crystal; space group; case; method; remark; result
(111)-oriented pyrite-type As₂Pt surface; -; outermost layer 3 As, subsurface As; DFT-r2SCAN; -; outer atoms move out from slab middle (As) -0.35 Å
(100)-oriented monoclinic Mo₃O₁₄P₂Sr surface; P2₁/m; outermost layer Sr, subsurface O, from the bulk band edges; DFT-HSE06; -; electron affinity 2.4 eV
cubic Cl₆Cs₂ErNa; Fm-3m; cesium-on-sodium antisite defect (CsNa); r2SCAN+rVV10 with HSE06 band edges; further charges may be stable; "zero phonon line (electron capture at charge +1) 4.93 eV; relaxation energy (electron capture at charge +1) 1.62 eV; mean phonon energy (electron capture at charge +1) 32 meV; lower bound on the Huang Rhys factor (electron capture at charge +1) 50.1; classical barrier to nonradiative capture (electron capture at charge +1) 1.69 eV; emission peak if radiative (electron capture at charge +1) 3.31 eV"
orthorhombic F₃Y; -; oxygen interstitial migration, q = -2; DFT-r2SCAN; this method missed its lab check; migration barrier (within the (1 0 0) plane) 0.98 eV
A-type La₂O₃; -; zirconium-on-lanthanum substitution (ZrLa); DFT-HSE06; -; "net spin moment (charge +1) 0 μB; net spin moment (charge -1) 0 μB"
Ca2FeRuB2; P-4m2; -; r2SCAN+rVV10; -; calculated layer band gap 0.00 eV
trigonal Bi₂O₆Sr; P-31m; missing bismuth atom (VBi); r2SCAN with HSE06 band edges; -; "unpaired electrons (charge +3) 2; unpaired electrons (charge +2) 1; unpaired electrons (charge +1) 0.00; unpaired electrons (charge 0) 1"
monoclinic HfO2; P21/c; Al on Hf's site next to interstitial Li; PBE0; some electrons of Al_Hf–Li_i(-1) may be the host's own; binding energy (positive if they attract) (Al_Hf(-1) + Li_i(0) → Al_Hf–Li_i(-1)) 0.92 eV
hexagonal AgLa₃S₇Si; P6₃; nitrogen-on-sulfur substitution (NS), Wyckoff 6c, x = 0.12, y = 0.59, z = 0.77; r2SCAN with HSE06 band edges; -; "transition level above valence band (+1/-1) 0.81 eV; transition level below conduction band (+1/-1) 1.99 eV"
(100)-oriented orthorhombic Br₃CsEu surface; Pnma; outermost layer 2 Br, subsurface Cs, from the bulk band edges; DFT-HSE06; -; ionization energy 5.5 eV
β-Mo₂NdO₈Rb; -; fluorine-on-oxygen substitution (FO), crystallographic site 8d, x/a = 0.23, y/b = 0.41, z/c = 0.68; r2SCAN with HSE06 band edges; -; "zero phonon line (hole capture at charge 0) 3.89 eV; relaxation energy (hole capture at charge 0) 1.09 eV; mean phonon energy (hole capture at charge 0) 75 meV; lower bound on the Huang Rhys factor (hole capture at charge 0) 14.5; classical barrier to nonradiative capture (hole capture at charge 0) 1.78 eV; emission peak if radiative (hole capture at charge 0) 2.79 eV"
Ba3Sn2; P43212; (102) surface, ending in Ba over Ba and 2 Ba; DFT-r2SCAN; -; "filled surface states above valence top 0.14 eV; empty surface states below conduction bottom 0.28 eV; tensile surface stress averaged over directions 0.6 N/m"